Calculated properties

Hf2WTiO8 (Cmm2), (010) surface, 10.1 Å film by DFT-PBEsol → work function 3.87 eV
Cs2SnCl6 (10-10) (P-3m1, trigonal), 12.5 Å slab by DFT-PBEsol → ionization potential 6.31 eV
TiAl2Cl8 (C2/c), Ta substituting for Ti, 1 in 4 by r2SCAN+D3(BJ) → net spin moment of the cell 9 μB, largest spin moment on one atom 1.869 μB
Ta2TiSiC4 (11-20) (P3m1, trigonal), 4.9 Å slab by DFT-PBEsol (remark: doubtful: the gap is so narrow that the bands may be crossed or inverted) → computed band gap 0.07 eV
Fe5As (010) (Cmmm, orthorhombic), 11.8 Å slab by BEEF-vdW → net magnetic moment 1.82 μB per atom
Al4N2PAs (R3m, rhombohedral), neutral arsenic-on-aluminum antisite (site 4 of 4), vs. pure elements, 32 atoms/cell by LAK (remark: doubtful: it includes the strain energy of another functional's geometry) → formation energy 3.53 eV
ordered Sc0.75In0.25N (100) (Pmmn, orthorhombic), 8.0 Å slab by DFT (r2SCAN) → surface energy 2.71 J/m²
LaAg5Zn7 (100) (C2, monoclinic), 13.7 Å slab by DFT (r2SCAN) → work function 4.10 eV
La2Ir4AlSn3 (P-4m2, tetragonal) by DFT-PBEsol → density of states within about 0.4 eV of the Fermi level 0.619 states/eV per atom
Sn3Ge2Si7 (P3m1), C substituting for Si (site 7 of 7), 1 in 21 by r2SCAN+SOC (remark: doubtful: it includes the strain energy of another functional's geometry) → substitution energy 1.10 eV
Ba2MgPd4Sb3 (P-4m2, tetragonal), neutral palladium-on-antimony antisite (4-fold site), simulation box of 30 atoms by DFT (r2SCAN) → density of states within about 0.4 eV of the Fermi level 0.501 states/eV per atom
B2 NiMn (Pm-3m), Cu substituting for Ni, 1 in 16 by DFT (r2SCAN) → density of states within about 0.4 eV of the Fermi level 0.455 states/eV per atom, spin polarisation near the Fermi level -31.27 %, net spin moment of the cell 75.04 μB, largest spin moment on one atom 3.846 μB
Ti4Ru3 (R-3, rhombohedral) by DFT (r2SCAN) (remark: doubtful: the average over energy may be far from the value at the Fermi level itself, and can even change the other way) → density of states within about 0.4 eV of the Fermi level 0.654 states/eV per atom
Ti3In (Fm-3m), neutral Ti-on-In antisite, 32-atom cell by DFT (r2SCAN) (remark: doubtful) → density of states within about 0.4 eV of the Fermi level 0.930 states/eV per atom, spin polarisation near the Fermi level -17.88 %, net spin moment of the cell 20.43 μB, largest spin moment on one atom 1.648 μB
SrCo2Ga2 (P4/nmm) by HISS → computed band gap 0.00 eV
RuPt (10-11) (R-3m, rhombohedral), 4.7 Å slab by DFT (r2SCAN) → surface energy 2.28 J/m²
CsMgTlTe2 (C2/m, monoclinic) by AM05 → computed smallest direct gap 1.853 eV
La8As3P3N (R-3m, rhombohedral), neutral lanthanum vacancy (6-fold site), simulation box of 30 atoms by hybrid DFT (HSE06) → density of states within about 0.4 eV of the Fermi level 0.262 states/eV per atom
Li10CuAgO8 (C2/m) by PBEsol+DMFT → largest lasting moment of a d shell in the paramagnet 0.000 μB, largest instantaneous moment of a d shell 0.815 μB
Rh5NiAl4 (P4/mmm, tetragonal) by DFT (r2SCAN) → volume 13.1 Å³ per atom
La2Se2HF (P-6m2, hexagonal), titanium on the lanthanum site (next to 3 H), substitution level 1/8 by DFT (r2SCAN) → lattice constant a 4.135 Å, lattice constant c 8.107 Å, mean distance from the doped site to its 3 nearest neighbours 1.945 Å, change in volume per atom -2.730 %
Ca2SCl2 (R-3m, rhombohedral) by DFT (LDA) → computed widest gap near the Fermi level 3.457 eV, computed gap between filled and empty levels 3.457 eV
Ca6Mg5Al (C2/m, monoclinic), neutral magnesium vacancy (site 3 of 3), simulation box of 24 atoms by DFT (r2SCAN) → density of states within about 0.4 eV of the Fermi level 0.706 states/eV per atom
ordered WSe1.5Te0.5 (P2/m, monoclinic), arsenic on the tellurium site, substitution level 1/4 by HSE06+D3(BJ) → computed gap between filled and empty levels 0.000 eV
Ti5N2 (P-1, triclinic), neutral titanium vacancy (site 1 of 3), simulation box of 28 atoms by rev-vdW-DF2 → density of states within about 0.4 eV of the Fermi level 0.861 states/eV per atom
TlCuMnSe2 (I-4m2), In substituting for Mn, 1 in 5 by hybrid DFT (HSE06) (remark: not the ground state; doubtful: the moment doesn't fit the electron count, so bands are partly filled on this k-mesh) → computed widest gap near the Fermi level 0.641 eV, computed gap between filled and empty levels 0.000 eV, net spin moment of the cell 19.25 μB, largest spin moment on one atom 4.386 μB
ordered Cd0.75Hg0.25SnTe2 (C2/m, monoclinic), indium on the tin site (site 1 of 2), substitution level 1/8 by DFT-PBEsol → density of states within about 0.4 eV of the Fermi level 0.306 states/eV per atom
beta1-Cu3Al (Fm-3m) by DFT-PBEsol → density of states within about 0.4 eV of the Fermi level 0.273 states/eV per atom
Ca2AgCu2 (010) (C2/c, monoclinic), 11.1 Å slab by AM05 → density of states within about 0.2 eV of the Fermi level 0.535 states/eV per atom
GaAlCl4 (P21/c), Se substituting for Cl (site 2 of 4), 1 in 16 by r2SCAN+rVV10 → lattice constant a 7.092 Å, lattice constant b 9.439 Å, lattice constant c 11.67 Å, mean distance from the doped site to its nearest neighbour 2.355 Å, change in volume per atom 0.549 %
Hf2PdSi2 (100) (C2/m, monoclinic), 17.9 Å slab by DFT (r2SCAN) → mean distance to the nearest neighbour 2.523 Å, distance between the film's outermost nuclei 17.19 Å, shortest distance between two atoms 2.333 Å
Y7LuAsP3Te4 (Cm, monoclinic), near configuration by HSE12 → density of states within about 0.4 eV of the Fermi level 0.287 states/eV per atom